| compound | symmetry | method | volume [Å³/atom] |
|---|---|---|---|
| Fe3Li3NiO8 | R-3m | r2SCAN+U | 9.5 |